Simulation summary

SevenNet-0 (machine-learned potential) gives a neutral vacant sulfur site (next to 6 Lu) in cubic lutetium scandium sulfide Lu3ScS4 in Pm-3m (32-atom cell, from the pure elements) a formation enthalpy of 3.95 eV. DFT (PBE) predicts that a neutral vacant titanium site in trigonal hafnium titanium carbide HfTi2C3 in P-3m1 (24-atom cell, from the pure elements) has a formation enthalpy of 8.95 eV. PET-OMat-S (machine-learned potential) predicts that a neutral N vacancy (next to 2 Sc and 4 Y) in Y2Sc2InN5 in C2/m (30-atom cell, from the pure elements) has a formation enthalpy of 3.78 eV. DFT (PBEsol) gives a neutral Al vacancy in ScAlO3 in R3c (40-atom cell, from the pure elements) a formation enthalpy of 12.38 eV.